{"formula": "rhombohedral La3SbTe3", "sg": "R3c", "xc": "hybrid DFT (HSE06)", "calculated minimum direct band gap [eV]": 0.99}
{"formula": "tetragonal Au4O5Te", "sg": "I-4m2", "xc": "hybrid DFT (HSE06)", "calculated bandgap energy [eV]": 0.00}
{"formula": "Fe2OCl4", "sg": "P21/m", "xc": "r2SCAN+U+rVV10", "volume [Å^3/atom]": 19.9}
{"formula": "Fe4Ge3", "sg": "P-3m1", "xc": "DFT (r2SCAN)", "highest magnetic moment on any atom [μ_B]": 2.86, "μ_0M_s [T]": 0.00, "absolute spin polarisation at the Fermi level [%]": 0.00, "magnetic energy difference ΔE = E_other − E_FM (lowest-energy other order) [meV per magnetic atom]": -29}
{"formula": "orthorhombic PbFe2TeO6", "sg": "Cmc2_1", "xc": "r2SCAN+U", "maximum altermagnetic spin splitting [eV]": 0.07, "average altermagnetic spin splitting [eV]": 0.014, "energy gain of the most stable altermagnetic configuration over the lowest non-altermagnetic one [meV per magnetic atom]": 4.4}
{"formula": "monoclinic NaAgCuAuS2", "sg": "Cc", "xc": "hybrid DFT (HSE06)", "calculated minimum direct band gap [eV]": 2.26, "density ρ [g/cc]": 6.02}
{"formula": "orthorhombic RbTlI2Br2", "sg": "Pnna", "xc": "hybrid DFT (HSE06)", "volume [Å^3/atom]": 47.5}
{"formula": "CaMnBeP2", "sg": "P4/nmm", "xc": "DFT (r2SCAN)", "volume [Å^3/atom]": 17.1}